| Formula | Space group | Theory | Result |
|---|---|---|---|
| LaMg9Zn3 | C2/m | DFT (r2SCAN) | dNN(Mg–Zn) 2.79 Å; nearest-neighbour Zn–Zn distance 2.79 Å; dNN(La–Mg) 3.47 Å |
| triclinic Mg4In2Sn3 | P-1, No. 2 | DFT (r2SCAN) | dNN(Mg–In) 3.11 Å; dNN(Mg–Sn) 3.11 Å |